Computed values

Formula	Space group	Case	Theory	Remark	Result
Ge$_{4}$SSe$_{2}$Te	Pm, No. 6	+3% strain applied along the [001] axis	LDA	doubtful	directional harmonic mean hole mass ⟨1/m$_{h}$*⟩⁻¹ 0.476 m_0
tetragonal ZrO$_{2}$	-	-	AM05	doubtful	directional harmonic mean hole mass ⟨1/m$_{h}$*⟩⁻¹ 1.514 m_0
Mg$_{3}$CdZn$_{2}$Se$_{6}$	P3m1, No. 156	-	r²SCAN	-	directional harmonic mean hole mass ⟨1/m$_{h}$*⟩⁻¹ 0.513 m_0
cristobalite-like BPO$_{4}$	-	-	r²SCAN	doubtful	directional harmonic mean hole mass ⟨1/m$_{h}$*⟩⁻¹ 3.655 m_0
Sr$_{2}$HfTiO$_{6}$	P4/m, No. 83	-	PBE	-	directional harmonic mean hole mass ⟨1/m$_{h}$*⟩⁻¹ 1.271 m_0
Cd3Be3SSe5	P3m1	-	PBEsol+D3	-	directional harmonic mean hole mass ⟨1/m$_{h}$*⟩⁻¹ 0.399 m_0
InGaAlP$_{3}$	Cm, No. 8	at a pressure of 4 GPa	PBE	-	directional harmonic mean hole mass ⟨1/m$_{h}$*⟩⁻¹ 0.273 m_0
SnWO5	Pmm2	-	PBE	doubtful	directional harmonic mean hole mass ⟨1/m$_{h}$*⟩⁻¹ 1.792 m_0
TlPbI$_{3}$	Cmcm, No. 63	shear strain of +4.5% between the [001] and [100] directions	LDA	-	directional harmonic mean hole mass ⟨1/m$_{h}$*⟩⁻¹ 0.772 m_0
InSe	-	two-dimensional crystal	LDA	-	directional harmonic mean hole mass ⟨1/m$_{h}$*⟩⁻¹ 3.729 m_0
HInO$_{2}$	Pmn2$_{1}$, No. 31	-	LDA	-	directional harmonic mean hole mass ⟨1/m$_{h}$*⟩⁻¹ 0.964 m_0
BaSrTi2O6	R3m	+2% biaxial strain in the (0001) plane, other dimensions held	PBEsol	-	directional harmonic mean hole mass ⟨1/m$_{h}$*⟩⁻¹ 1.266 m_0; E(ε) − E(0) 10.04 meV atom⁻¹; average in-plane stress (tensile positive) 6.469 GPa
HfSnS$_{4}$	P$\bar{3}$m1, No. 164	-	r²SCAN+rVV10	-	directional harmonic mean hole mass ⟨1/m$_{h}$*⟩⁻¹ 0.720 m_0
GaScSi$_{2}$O$_{7}$	C2, No. 5	-	PBEsol	-	directional harmonic mean hole mass ⟨1/m$_{h}$*⟩⁻¹ 2.101 m_0
cubic K$_{3}$Sb	-	-	LDA	doubtful	directional harmonic mean hole mass ⟨1/m$_{h}$*⟩⁻¹ 0.851 m_0
ottemannite Sn2S3	Pnma	+3% biaxial strain in the (010) plane, other dimensions held	LDA	-	directional harmonic mean hole mass ⟨1/m$_{h}$*⟩⁻¹ 0.837 m_0; E(ε) − E(0) 7.946 meV atom⁻¹; average in-plane stress (tensile positive) 1.698 GPa